Compound & System & Theory & Remark & Result \\
\hline
reaction of TiBr4 with HI to form TiBr3I and HBr in the gas phase & - & PBE0-D3(BJ)//ωB97X-D3(BJ) & the same calculation in ωB97M-V missed its lab check on activation energies & enthalpy barrier at 298 K with respect to the free reactants on the singlet potential energy surface 47.0 kJ/mol \\
diamond cubic silicon & Au_{Si}-H_{i} pair, charge +1, spin 1/2, about C1 symmetry, nucleus: Si with 3 Si at 2.33 to 2.36 Å and 1 Au at 2.49 Å, with the most spin & DD-PBE0 on HSE06 geometries & - & site spin magnetisation (Voronoi-cell integration) 0.223 electrons \\
SiH(CH3)3 + HCl → SiHCl(CH3)2 + CH4 TS (protolysis, gas phase) & singlet pathway & ωB97X-D3(BJ) & - & r(H–C) for the bond being formed 1.24 Å; Mayer bond index for the forming H-C bond 0.52 \\
amorphous InGaZnO4 & O atom (bonded to 1 In, 1 Ga and 2 Zn; 2.70 Å from the defect) at interstitial H (charge -1; as H on metal; nearest metals Zn at 1.7 Å, Ga at 1.7 Å, Zn at 2.7 Å, Ga at 3.2 Å and Ga at 3.2 Å) & LAK on r2SCAN geometries & such values missed their lab check; a learned potential made the glass; usually not the lowest form at this charge & C_Q (e²qQ/h) of ¹⁷O 1.16 MHz \\
the Σ83 (735)[11-2] symmetric tilt grain boundary in bcc Mo & - & PBEsol + Landauer transport & the same calculation in r2SCAN missed its lab check & AR 0.784 fΩ m²; average probability of electron reflection 49.2 %; Landauer–Büttiker conductance per unit area 0.6280 ×10¹⁵ S/m² \\
organosilica glass (SiCOH) with equimolar CH3 and Si (model composition Si22C22O33H66) & one triplet O2 molecule, closest guest–host pair O···H at 2.18 Å, in one cell's bottleneck centred 1.68 Å from the nearest atom of the glass without the guest & r2SCAN on r2SCAN+rVV10 geometries & not checked against measurements; the glass is a bond-switching model; the search can miss sites where the gas takes an electron or reacts; what the saddle joins is unconfirmed; the barrier is only a lower bound for its path; a lower path may be missing; the top is approximate, as no saddle converged & ETS − E_gas for permeation (TS: highest point of the easiest path through the glass, gas: free-gas reference state) 0.53 eV; migration barrier from the lowest-energy site to the highest saddle point on the most favorable path through the glass 0.55 eV \\
bare TiN(100) & reaction Hf(NMe2)4 → C8H23HfN4* + H* (by C-H scission, with the H going to the surface's N; Hf(NMe2)4 = tetrakis(dimethylamido)hafnium), 1.16 nm² cell, gas at 10 Pa & transition-state theory on optB88-vdW//r2SCAN+rVV10 & r2SCAN+rVV10 missed its lab check on sticking probabilities; crowded by its periodic images; the product can fall back, so it assumes a further step that takes 1 s; with estimated vibrations & log₁₀ of the net reaction rate per surface site (s⁻¹) at 150 °C, side reactions ignored -14.8; log₁₀ of the net reaction rate per surface site (s⁻¹) at 250 °C, side reactions ignored -12.2; log₁₀ of the net reaction rate per surface site (s⁻¹) at 350 °C, side reactions ignored -10.5; log₁₀ of the net reaction rate per surface site (s⁻¹) at 450 °C, side reactions ignored -10.0 \\
aqueous conversion of [Ta(CHO2)(OH)4(H2O)] (distorted octahedral, singlet, ligand bound by 1 carboxyl O) to [Ta(CHO2)(OH)4] (octahedral, singlet, ligand bound by 2 carboxyl O) & balanced by liquid water; ligand, in any protonation state: formate & PBE0-D3(BJ)/SMD//B3LYP-D4 with no outer waters & not checked against measurements & standard Gibbs energy change at 25 °C 15.5 kJ/mol \\